Calculated properties

Within HISS, Y₂Mn₃NiSi₄ (P4̄m2, tetragonal) is found to have a density of states within about 0.2 eV of the Fermi level of 0.296 states/eV per atom and a largest spin moment on one atom of 4.180 μB. Ni₂CoTaO₆ (R3, rhombohedral) was studied in AM05, where its density of states within about 0.2 eV of the Fermi level equals 0.715 states/eV per atom, its spin polarisation near the Fermi level equals -80.53 % and its largest spin moment on one atom equals 2.670 μB. LuGeSi (Cmcm) was studied in PBEsol+SOC, where its density of states within about 0.2 eV of the Fermi level equals 0.361 states/eV per atom. Ba₂Pd₆GaAs (R3̄m, rhombohedral) (-0.5% uniaxial strain along [0001]) was studied in r2SCAN+rVV10 (remark: doubtful: the average over energy may be far from the value at the Fermi level itself, and can even change the other way), where its density of states within about 0.2 eV of the Fermi level equals 0.289 states/eV per atom. Within DFT (PBEsol), Au₂PBi (I4̄2d, tetragonal) is found to have a density of states within about 0.2 eV of the Fermi level of 0.480 states/eV per atom. Within SCAN, 1T-TiSeS (P3m1, trigonal) is found to have a density of states within about 0.2 eV of the Fermi level of 0.162 states/eV per atom and a mean Fermi velocity of 2.724 10⁵ m/s. Within DFT (r2SCAN), Au2CuSn4 (C2/m) (+3% biaxial strain in the (010) plane) is found to have a density of states within about 0.2 eV of the Fermi level of 0.351 states/eV per atom and a mean in-plane stress, positive in tension of 2.367 GPa. Within DFT (PBEsol), Ti₄NiGaN₂ (P6̄m2, hexagonal) (-1% uniaxial strain along [1-100]) is found to have a density of states within about 0.2 eV of the Fermi level of 0.702 states/eV per atom, an energy relative to the unstrained cell of 1.037 meV/atom and a uniaxial stress, positive in tension of -2.552 GPa.